First-principles data

formula  symmetry  method  result
Fe2CoAs2P4  P21/c  DFT (r2SCAN)  shear modulus 142 GPa; Young's modulus 333 GPa
cubic TiNi₃H  #221  r2SCAN, from the Fermi surface  mean plasma frequency 2.71 eV